Computed values

1. an adatom of F on free-standing monolayer MoS2 (2H) under 4% biaxial tension: dielectric-dependent range-separated hybrid r2SCAN (remark: depends on the cell's size; such values missed their lab check) E(0/−1) - E_VBM 1.27 eV, E_CBM - E(0/−1) 0.49 eV, CTL (0/-1) w.r.t. vacuum -5.09 eV
2. a shorted capacitor of polar (Pca21) Hf0.5Zr0.5O2 (001) between Ta-ended TaN(111) electrodes, 8 cation planes thick, ordered alloy, rock-salt TaN strained to fit the film, abrupt single-domain model, polarization counted from cubic fluorite, with 1/2 O added and 1/2 H added for each outermost cation at its top interface, polarized toward the top interface, planes counted from the interface that the polarization points away from: r2SCAN+rVV10 (remark: not checked against measurements; an electrode reconstructed) layer-averaged cation Bader charge (cation layer 7) 2.66 e, layer-averaged cation Bader charge (cation layer 8) 2.48 e
3. amorphous In2O3, In atom (bonded to 7 O; 2.40 Å from the defect) at interstitial H (charge +1; as a hydroxyl; nearest metals In at 2.4 Å, In at 2.4 Å, In at 2.5 Å, In at 2.7 Å and In at 3.5 Å): HSE06 on r2SCAN geometries (remark: such values missed their lab check, which had only other elements; a learned potential made the glass; the structure isn't a minimum in HSE06) ¹¹⁵In quadrupolar coupling constant C_Q -134 MHz
4. pre-reaction complex of the gas-phase insertion Ta(CH₃)₃Cl₂ + SiF₂ → Ta(SiClF₂)(CH₃)₃Cl, total electron spin 0: r2SCAN-D4//ωB97X-D3(BJ) (remark: not checked against measurements) ΔH(298 K) relative to separated reactants -19.6 kJ mol⁻¹
5. substitutional chlorine impurity (Cl_O) in an amorphous oxide of In and Zn in the atomic ratio 5:1, at an O site with original In–O bond lengths of 2.04, 2.11 and 2.15 Å: DFT (r2SCAN) (remark: a learned potential made the glass; not checked against measurements; one site in one model) Fermi level, counted upwards from the conduction band minimum, at which the ion takes two electrons and parts into a neutral O vacancy and a distant ion (charge +1) 1.03 eV
6. the reaction CH3N(CH2)CH3* → CH3N(CH)CH3* + H* on Al-terminated D023-ZrAl3(110): rev-vdW-DF2 (remark: this method missed its lab check) E_a from the adsorbed reactant 1.35 eV
7. Si₄₀O₄₀N₁₈C₁₀H₁₄ model of amorphous SiOCN with 11 at.% hydrogen, one He atom, at one cell's bottleneck, in a ring of 8 Si, 2 C, 1 N and 5 O atoms, centred 2.14 Å from the nearest atom of the undisturbed glass, closest contact He to H 2.19 Å: PBE0-D3(BJ) on r2SCAN+rVV10 geometries (remark: not checked against measurements; the glass is a bond-switching model) permeation activation energy E_P (maximum along the most favorable pathway through the glass, measured from the free gas) 0.25 eV, energy barrier for diffusion along the easiest path through the glass (highest point minus lowest-energy site) 0.30 eV
8. α-Al₂O₃ [R3̄c, no. 167], defect pair of magnesium on the aluminum site and nitrogen on the oxygen site, charge -1, spin 1/2, about C1 symmetry, nucleus: N with 3 Al at 1.86 to 1.96 Å and 1 Mg at 2.18 Å, part of the defect and with the most spin: DD-PBE0 on HSE06 geometries isotropic hyperfine parameter A_iso of ¹⁴N 20.5 MHz, axial part b of the ¹⁴N hyperfine interaction (A∥ = a_iso + 2b) 39.3 MHz, ¹⁴N NQCC 6.34 MHz, net spin within the atom's Voronoi cell 0.851 electrons
9. monoclinic (P21/c) ZrO2 with Ba on 6.25% of the cation sites and Ta on 12.5% of the cation sites, stress-free, one quasi-random Zr26Ta4Ba2O64 cell: r2SCAN+rVV10 (remark: not checked against measurements) Hill bulk modulus, B_H 140 GPa, VRH shear modulus 74 GPa
10. MeOH adsorbed on β-Si3N4(0001) with 6.0 Si-H and 6.0 NH per nm², associative (non-dissociative) adsorption at 0.67 nm⁻²: HSE06-D3//r2SCAN+rVV10 (remark: not checked against measurements) adsorption energy E_ads (negative = exothermic) -0.50 eV
11. amorphous In-Ga-Zn-O (In:Ga:Zn = 10:1:1), O atom (bonded to 3 In; 2.93 Å from the defect) at an O vacancy with one H 2.1 Å away (charge -1; as H on metal; the missing O was bonded to 3 In and 1 Zn; the metals nearest to the vacant site are In at 1.6 Å, In at 1.8 Å, Zn at 2.4 Å, In at 2.8 Å and In at 3.5 Å): DFT (r2SCAN) (remark: not checked against measurements; a learned potential made the glass; it may ionize in a larger cell; metals trap two of the electrons, and in HSE06 such forms are almost never as stable as charge +1; without the cell's charged background, about 0.2 eV higher per unit of positive charge; with the core hole its sign may differ) initial-state O 1s core-level shift (CLS) from the mean O binding energy in the defect-free film -0.28 eV, change in the atom's initial-state O 1s binding energy on introducing the defect -0.20 eV
12. polar orthorhombic (Pca21) ZrO2 with Ga on 6.25% of the cation sites and compensating vacancies on 1.56% of the O sites, (001) film at +1% biaxial strain, one quasi-random Zr30Ga2O63 cell, uniform polarization reversal with oxygen crossing the cation planes, through Pbcm: r2SCAN+rVV10 transition-state cell volume normalised by the number of cation sites 33.32 Å^3, calculated band gap E_g (at the transition state) 3.71 eV
13. 4H-SiC(000-1), with one H on each top C atom, etch step (*Si)3CH + NF2(g) → (*Si)3C• + NHF2(g) (NF2• taking H), 0.98 nm² cell: HSE06-D3(BJ)//r2SCAN+rVV10 with a CCSD(T) cluster correction (remark: not checked against measurements; on the hexagonally stacked one of this polytype's two terraces; the product is barely a minimum) reaction energy from separated reactants to adsorbed products 0.73 eV, desorption energy E_des of the volatile product 0.37 eV
14. clean Rh(111), reaction ZnEt* → Zn* + Et* (further dissociation; following ZnEt2 → ZnEt* + Et*; the grafted Zn is bonded to three Rh of the surface), 0.99 nm² surface cell: r2SCAN+rVV10 (remark: r2SCAN+rVV10's magnetism here may be an artefact) d(Zn–C) at the TS (bond cleaved) 2.70 Å, minimum possible magnitude of the imaginary frequency at the saddle point 53 cm^-1
15. transfer of one chlorine atom from SiHCl₃* to the surface, leaving SiHCl₂*, on NiSi(111) (Ni/Si-terminated, 8.6 preadsorbed CO/nm²), surface cell area 1.16 nm²: optB88-vdW//rev-vdW-DF2 (remark: the same calculation in rev-vdW-DF2 missed its lab check on clean surfaces' barriers; the surface itself rearranges; the barrier may be too high, as the path starts above the reactants' lowest state; the layer rearranges into a higher form than its reference, and a lower one may exist; further bonds break past the saddle) E_a from the adsorbed reactant 2.47 eV
16. monoclinic HfO₂ [P2₁/c, no. 14], technetium on the hafnium site, charge -2, spin 1/2, about C1 symmetry, nucleus: O with 3 Hf at 2.08 to 2.23 Å and 1 Tc at 2.27 Å, 2.27 Å from the atom with the most spin: r2SCAN on HSE06 geometries eQV_zz/h at the ¹⁷O nucleus -1.53 MHz, net spin within the atom's Voronoi cell 0.013 electrons